Crystal, Symmetry, Case, Method, Result, measured
Li2SO4, I4/m, -, r²SCAN+rVV10, static k value 4, -
TlTaCl6, C2/c, -, G0W0 with spin-orbit coupling, calculated energy gap 4.7 eV, -
TiW2C3, R3m, -, DFT-r2SCAN, net spin moment 0.0 μ_B/atom, -
hexagonal In2TeSe, #186, -, "a calculation of effective masses (r²SCAN on HSE06's structure, without spin-orbit coupling)", direction-averaged hole mass 0.514 m0; electron density-of-states effective mass 0.161 m0; minimum directional electron effective mass 0.169 m0; electron effective mass in the heaviest direction 0.173 m0; energy separation to the next conduction band at the CBM 0.65 eV; hole density-of-states effective mass 1.45 m0, -
cubic LiV2Os, #216, -, DFT-r2SCAN, max. atomic moment 1.61 μ_B; μ0M 0.36 T; modulus of the electron spin polarization P(EF) 31 %; energy gain of the FM state over the most stable alternative spin configuration 59 meV per magnetic atom, -
CdZn(SCN)4, P1, -, DFT-r2SCAN, net spin moment 0.0 μ_B/atom, -
monoclinic TlSbP2Se6, #4, -, "at 0 K, r²SCAN+rVV10", maximum clamped Pockels coefficient r^S 10.42 pm/V; clamped Pockels figure of merit n³r maximised over direction 243.2 pm/V; maximum clamped n³r/ε (ε along the applied field) 16.91 pm/V, -
orthorhombic LiAu2I3, #20, -, r²SCAN+rVV10, E_form -0.4 eV per atom, -
rhombohedral dibismuth triselenide, -, -, r²SCAN+D3, E_form -0.4 eV per atom, formation enthalpy -140.2 kJ/mol
tetragonal YSeS, #129, "wavelength: 633, thickness: 10", "PBEsol, for the best-conducting or the mean polarisation", first plasmon energy Ep (best-conducting or mean polarisation) 2.41 eV, -
PtHf2N2I4, C2/m, -, r²SCAN+D4, volume per atom 27 Å³/atom, -
Be3ZnPo4, R3m, -, DFT-HSE06, calculated direct gap Eg^dir 1.64 eV, -
CuAu-ordered Ga2SbAs, -, -, DFT-HSE06, calculated direct gap Eg^dir 0.57 eV; ρ 5.40 g/cc; E_hull (compound itself excluded from the hull) 35 meV atom⁻¹, "GaAs0.5Sb0.5 (alloy, F-43m): band gap 0.81 eV"
monoclinic AgBiSeS, #9, -, DFT-HSE06, calculated energy gap 0.9 eV, -
Lu2IrPd, Fm-3m, -, DFT-r2SCAN, volume per atom 19 Å³/atom, -
hexagonal RbTl3(TeO3)2, #176, -, r²SCAN+rVV10, ρ 7.37 g/cc; E_hull (compound itself excluded from the hull) -6 meV atom⁻¹; E_coh 3.68 eV per atom, -
CsCuMg2Te3, Ama2, -, r²SCAN+rVV10, ρ 4.49 g/cc; E_hull (compound itself excluded from the hull) 104 meV atom⁻¹; E_coh 3.13 eV per atom, -
monoclinic Be2VO3F3, #5, -, DFT-r2SCAN, ρ 2.23 g/cc; E_hull (compound itself excluded from the hull) 21 meV atom⁻¹; E_coh 5.63 eV per atom, -
rhombohedral PbGeSe2, #166, -, r²SCAN+rVV10, E_form -0.4 eV per atom, -
hexagonal thallous arsenate, #173, -, r²SCAN+rVV10, net spin moment 0.0 μ_B/atom, -
Li2PbGeS4, I-42m, -, DFT-r2SCAN, maximum eigenvalue of the hole effective-mass tensor 0.93 m0; VB1–VB2 splitting at the VBM 0.81 eV; minimum CB to CB+1 separation ΔE_min around the CBM 0.28 eV; smallest separation ΔE_min to the next band for near-edge hole states 0.20 eV; abs(Ec↑ − Ec↓) 0.00 eV; absolute VBM offset between spin channels 0.00 eV, -
rhombohedral rubidium hexafluoroantimonate, #148, -, G0W0 with the Bethe-Salpeter equation (from r²SCAN), calculated G0W0+BSE optical gap 7.52 eV; lowest direct exciton energy (G0W0+BSE) 7.55 eV; calculated exciton binding energy included in the optical gap 3.00 eV, -
BaHgO2, Pnnm, -, r²SCAN+rVV10, E_form -1.8 eV per atom, -
rhombohedral Zr2Se3, #166, -, r²SCAN+D4, hyperbolic bandwidth 0.54 eV; C* 14; CIELAB L* 56; CIELAB a* 12; b* -7; minimum plasma energy over polarizations 1.02 eV, -
La3GaCl3, Pm-3m, -, r²SCAN+rVV10, net spin moment 0.0 μ_B/atom, -
tetragonal BiCdO2I, #99, -, rev-vdW-DF2, E_form -1.1 eV per atom, -
epsilon-trinickel nitride, -, -, DFT-r2SCAN, E_form 0.0 eV per atom, -
trigonal SrPb2Sn, #156, -, DFT-r2SCAN, ρ 8.26 g/cc; E_coh 3.10 eV per atom; total density of states (TDOS) at EF 0.169 per eV per atom, -
tetragonal PrInSn2, #123, -, DFT-r2SCAN, ρ 7.60 g/cc; E_hull (compound itself excluded from the hull) 5 meV atom⁻¹; total density of states (TDOS) at EF 0.40 per eV per atom, -
cubic strontium dihydride, #225, temperature: 300, Boltzmann equation in r²SCAN, "directionally averaged lattice contribution to the thermal conductivity at 300 K (DFT, r2SCAN) 17.1 W/m-K; 300 K lattice thermal conductivity (LTC) in the lowest-κ direction from r2SCAN Boltzmann transport calculations 17.06 W/m-K; ratio of κL in the most conductive direction to that in the least conductive at 300 K (Boltzmann transport, r²SCAN) 1.00; mean ratio of phonon line width to phonon frequency at 300 K (DFT-BTE, r2SCAN) 2.7 %; relative coherence contribution to the lattice thermal conductivity at 300 K (BTE, r2SCAN) 1 %", -
tetragonal Cs2HgPdBr6, #139, element: Cs, "PBEsol, harmonic", "lowest ω_opt(Γ) (PBEsol, negative if imaginary) 21 cm-1; highest Γ-point phonon frequency without LO-TO splitting (PBEsol) 242 cm-1; PBEsol-calculated frequency of the lowest-lying cell-doubling phonon (negative for an unstable mode) 20 cm-1; most negative phonon frequency (PBEsol, 0 if no imaginary modes) 0 cm-1; highest phonon frequency calculated with PBEsol 249 cm-1; ⟨ωph⟩ from PBEsol 83 cm-1", -
rhombohedral MgRh6As4, #166, -, DFT-r2SCAN, net spin moment 0.0 μ_B/atom, -